Relaxed structures from a DFT study of Rh on Zn's site in MgZn3Se4 (P-43m)

They can include metastable forms and reference structures, such as a clean host or a free molecule. Learned potentials proposed many of the starting structures, and made any amorphous part.

A periodic cell (Mg6RhSe24Zn17, charge -3), relaxed in DD-RSH-CAM:
48
Lattice="-5.7376 -5.7376 5.7376 -5.7376 5.7376 5.7376 -5.7376 0 -11.4751" pbc="T T T"
Se -7.216 -1.425 -9.967
Zn -8.608 0.04 -8.461
Se -7.226 1.543 -7.197
Se -10.031 -1.469 -7.088
Se -10.058 4.322 -7.145
Mg -5.756 0.098 -5.833
Zn -8.656 2.779 -5.716
Mg -11.411 -5.647 -5.602
Zn -8.658 -2.937 -5.582
Mg -11.548 -0.06 -5.617
Se -7.101 -1.443 -4.321
Se -12.995 -1.465 -4.206
Se -10.068 1.432 -4.205
Se -10.136 -4.123 -4.088
Zn -8.489 0.02 -2.876
Zn -2.865 0.013 -2.858
Zn -11.507 2.859 -2.805
Rh -11.548 -2.485 -2.518
Se -4.285 -1.461 -1.464
Se -7.1 1.558 -1.469
Se -9.998 4.303 -1.465
Se -9.667 -1.401 -1.403
Se -13.021 1.493 -1.446
Mg -11.971 -0.745 -0.788
Zn -8.474 -2.863 0.005
Mg -5.743 0.021 0.004
Zn -8.669 2.816 0.013
Se -10.112 1.35 1.314
Se -9.968 -4.265 1.434
Se -12.988 -1.462 1.445
Se -7.13 -1.422 1.547
Se -4.292 1.463 1.488
Se -7.21 4.268 1.46
Zn -11.433 -2.791 2.789
Zn -14.393 0.076 2.778
Zn -8.644 0.111 2.798
Zn -11.407 2.805 2.776
Zn -5.728 2.892 2.91
Zn -5.74 -2.841 2.979
Se -9.984 -1.423 4.234
Se -12.865 1.419 4.247
Se -7.213 -4.293 4.335
Se -7.199 1.476 4.308
Mg -11.46 -0.03 5.725
Zn -8.599 -2.792 5.795
Zn -8.597 2.901 5.77
Se -10.091 1.515 7.194
Zn -8.644 0.014 8.553

A periodic cell (Mg6RhSe24Zn17, charge +1, net moment 4 μB), relaxed in DD-RSH-CAM with forces of up to 0.17 eV/Å left:
48
Lattice="-5.7376 -5.7376 5.7376 -5.7376 5.7376 5.7376 -5.7376 0 -11.4751" pbc="T T T"
Se -7.231 1.484 -7.223
Zn -8.571 -2.831 -5.77
Mg -11.469 -0.007 -5.738
Mg -5.707 0.011 -5.744
Zn -8.646 2.906 -5.707
Se -7.182 -1.446 -4.296
Se -10.026 1.452 -4.281
Se -12.931 4.274 -4.276
Se -9.987 -4.248 -4.246
Rh -11.479 -2.869 -2.865
Zn -8.568 0.035 -2.906
Zn -2.869 -0.012 -2.869
Zn -11.476 2.869 -2.87
Zn -5.734 2.865 -2.859
Se -7.182 -4.272 -1.466
Se -9.984 -1.486 -1.49
Se -4.279 -1.463 -1.46
Se -12.927 1.455 -1.457
Se -7.198 1.46 -1.457
Se -10.022 4.274 -1.462
Zn -8.569 -2.908 0.033
Mg -11.486 -0.006 0.002
Mg -5.736 -0.007 -0.006
Mg -0.032 0.013 0.009
Zn -8.607 2.867 0.004
Se -10.015 1.443 1.444
Se -10.017 -4.274 1.467
Se -12.933 -1.463 1.458
Se -7.199 -1.456 1.458
Se -4.295 1.465 1.466
Se -7.199 4.273 1.46
Zn -2.902 -0.028 2.825
Zn -5.742 -2.873 2.857
Zn -14.313 -0.027 2.912
Zn -8.608 -0.001 2.868
Zn -11.456 2.866 2.856
Zn -5.759 2.865 2.88
Se -7.196 -4.274 4.27
Se -10.017 -1.455 4.28
Se -4.284 -1.461 4.28
Se -7.2 1.442 4.293
Se -4.3 4.293 4.296
Zn -8.646 -2.909 5.702
Mg -11.48 -0.006 5.744
Zn -8.607 2.867 5.731
Se -7.233 -1.488 7.229
Se -10.016 1.46 7.194
Zn -8.648 0.034 8.643

A periodic cell (Mg6RhSe24Zn17, charge +1, net moment 2 μB), relaxed in DD-RSH-CAM with forces of up to 0.16 eV/Å left:
48
Lattice="-5.7376 -5.7376 5.7376 -5.7376 5.7376 5.7376 -5.7376 0 -11.4751" pbc="T T T"
Se -7.191 -1.445 -10.008
Se -9.98 -1.435 -7.211
Se -7.245 1.597 -7.224
Zn -8.532 -2.83 -5.802
Mg -5.704 0.058 -5.766
Mg -11.464 -0.053 -5.717
Zn -8.686 2.937 -5.671
Se -9.986 -4.192 -4.318
Se -7.171 -1.426 -4.32
Se -10.027 1.424 -4.266
Rh -11.476 -2.865 -2.862
Zn -8.582 -0.018 -2.883
Zn -2.873 -0.022 -2.877
Zn -11.471 2.873 -2.873
Zn -5.75 2.867 -2.859
Zn -14.374 -0.017 -2.814
Se -7.17 -4.258 -1.471
Se -4.271 -1.468 -1.456
Se -12.903 1.428 -1.476
Se -7.22 1.454 -1.462
Se -10.025 4.303 -1.478
Se -9.985 -1.531 -1.426
Mg -11.47 -0.02 0.013
Mg -5.757 -0.019 -0.021
Zn -8.616 2.877 -0.005
Zn -8.538 -2.915 0.058
Se -10.007 1.453 1.449
Se -4.333 1.454 1.45
Se -10.013 -4.266 1.477
Se -7.179 -1.459 1.481
Se -12.954 -1.442 1.477
Se -7.199 4.262 1.461
Zn -2.89 0.021 2.806
Zn -11.452 2.883 2.846
Zn -5.713 -2.872 2.861
Zn -14.334 0.031 2.892
Zn -8.608 -0.005 2.87
Zn -5.774 2.85 2.891
Se -7.2 -4.276 4.244
Se -10.022 -1.461 4.28
Se -7.2 1.417 4.322
Se -4.332 4.287 4.306
Mg -5.77 -5.696 5.748
Zn -8.678 -2.954 5.674
Mg -11.479 -0.006 5.747
Zn -8.603 2.868 5.741
Se -7.244 -1.601 7.23
Se -9.987 1.433 7.204

A periodic cell (Mg6RhSe24Zn17, charge +2, net moment 3 μB), relaxed in DD-RSH-CAM:
48
Lattice="-5.7376 -5.7376 5.7376 -5.7376 5.7376 5.7376 -5.7376 0 -11.4751" pbc="T T T"
Se -7.171 -1.443 -10.005
Se -9.981 -1.43 -7.22
Se -7.236 1.645 -7.198
Zn -8.489 -2.792 -5.85
Mg -5.7 0.04 -5.755
Mg -11.47 -0.047 -5.733
Zn -8.72 2.948 -5.638
Se -9.969 -4.093 -4.287
Se -7.153 -1.441 -4.307
Se -10.038 1.412 -4.261
Rh -11.475 -2.868 -2.873
Zn -8.576 -0.023 -2.908
Zn -2.862 -0.044 -2.873
Zn -11.471 2.857 -2.873
Zn -5.773 2.857 -2.854
Se -7.165 -4.256 -1.478
Se -4.26 -1.477 -1.456
Se -12.907 1.413 -1.488
Se -7.228 1.429 -1.459
Se -10.036 4.295 -1.478
Se -9.976 -1.614 -1.449
Mg -11.481 -0.044 -0.006
Mg -5.735 -0.021 -0.019
Zn -8.622 2.864 -0.017
Zn -8.507 -2.95 0.096
Se -10.003 1.421 1.422
Se -7.208 4.257 1.447
Se -10.023 -4.271 1.487
Se -7.169 -1.456 1.475
Se -12.966 -1.436 1.479
Se -4.301 1.478 1.471
Zn -5.695 -2.874 2.844
Zn -2.882 0.004 2.801
Zn -11.418 2.857 2.837
Zn -14.323 0.007 2.927
Zn -8.607 -0.015 2.866
Zn -5.792 2.85 2.89
Se -7.182 -4.269 4.238
Se -10.044 -1.458 4.256
Se -7.208 1.418 4.31
Se -4.325 4.294 4.298
Zn -8.702 -2.954 5.624
Mg -5.766 -5.696 5.748
Mg -11.477 -0.017 5.747
Zn -8.587 2.865 5.747
Se -7.247 -1.622 7.189
Se -9.982 1.432 7.189
Zn -8.638 -0.021 8.637

A periodic cell (Mg6RhSe24Zn17, charge +2, net moment 1 μB), relaxed in DD-RSH-CAM with forces of up to 0.13 eV/Å left:
48
Lattice="-5.7376 -5.7376 5.7376 -5.7376 5.7376 5.7376 -5.7376 0 -11.4751" pbc="T T T"
Se -7.188 -1.454 -10.015
Se -7.28 1.596 -7.255
Zn -8.489 -2.767 -5.824
Mg -5.693 0.062 -5.783
Mg -11.45 -0.047 -5.727
Zn -8.721 2.974 -5.659
Se -7.123 -1.431 -4.322
Se -10.033 1.441 -4.283
Se -9.926 -4.149 -4.224
Se -12.924 -1.578 -4.133
Zn -8.534 0.021 -2.972
Rh -11.475 -2.941 -2.877
Zn -2.865 -0.013 -2.872
Zn -11.473 2.876 -2.873
Zn -14.417 0.025 -2.775
Zn -5.741 2.856 -2.829
Se -10.035 -1.584 -1.609
Se -4.257 -1.47 -1.467
Se -12.915 1.443 -1.464
Se -7.238 1.435 -1.47
Se -10.02 4.283 -1.468
Zn -8.538 -2.973 0.042
Mg -11.501 -0.045 -0.017
Mg -5.745 -0.018 -0.033
Zn -8.618 2.862 0.003
Se -7.213 -1.458 1.429
Se -10.011 1.398 1.415
Se -10.028 -4.263 1.468
Se -12.937 -1.463 1.478
Se -4.332 1.466 1.461
Se -7.213 4.266 1.459
Zn -5.729 -2.878 2.82
Zn -2.933 -0.027 2.766
Zn -11.409 2.858 2.834
Zn -8.605 -0.014 2.865
Zn -5.798 2.855 2.893
Zn -14.272 -0.029 2.964
Se -7.178 -4.261 4.263
Se -10 -1.456 4.3
Se -4.27 -1.46 4.255
Se -7.196 1.397 4.314
Se -12.875 1.468 4.267
Se -4.351 4.307 4.312
Zn -8.672 -2.972 5.685
Zn -8.59 2.863 5.724
Mg -5.777 -5.676 5.775
Mg -11.466 -0.017 5.764
Se -9.974 1.44 7.197
